Simulation summary

Formula  Case  Functional  Remark  log10 of the reactive sticking coefficient at 300 °C, neglecting site blocking by the layer
HCOOH(a) → HCO(a) + OH(a) on Ru(0001) precovered with 2.0 × 10¹⁴ CH<sub>2</sub>CHCHCH<sub>2</sub>/cm²  1.02 nm² cell  harmonic transition-state theory on optB88-vdW//rev-vdW-DF2  the same calculation in rev-vdW-DF2 missed its lab check on clean surfaces' barriers; any barrier to entering the layer is left out  0.0
the reaction Rh(CH2CHCHCH2)(Cp)* → Rh(CH2CHCHCH)(Cp)* + H* on Rh(111) precovered with 5.7 NH per nm²  1.57 nm² cell  harmonic transition-state theory on rev-vdW-DF2  this method missed its lab check on clean surfaces' barriers; may be too fast, as any rise to the separated fragments isn't counted  -2.7